DFT results

- Al2 Cu1 Pt2 (P3m1): DFT-HSE06 calculated VBM–CBM gap 0.00 eV
- gallium(III) antimonide (R-3m), -2% uniaxial strain along [0001]: DFT-PBEsol average volume per atom 28.4 Å^3/atom
- Mo1 Se8 Ti1 W2 (Pmm2), +0.75% shear strain between [010] and [100]: DFT (LDA) calculated VBM–CBM gap 0.00 eV
- Ge1 N2 Na2 (I4/mmm), +0.75% biaxial strain in the (100) plane: DFT-r2SCAN (remark: without LO-TO splitting) highest-frequency Γ mode without LO–TO splitting 971 cm^-1